With HSE, we obtain for an O vacancy near the interface of SiO2 on the polar faces of GaN (4.4 Å into the amorphous SiO2 from interface 1, the Ga face, (0001), of GaN against SiO2, at a site bonded to 2 Si) (remark: one site in one model; the defect moves or rebonds away from this site) a spin-only total magnetic moment of the supercell, charge state +2 of 0.00 Bohr magnetons and a shortest Si–Si internuclear distance across the vacancy with defect charge q = +2 of 3.18 Å.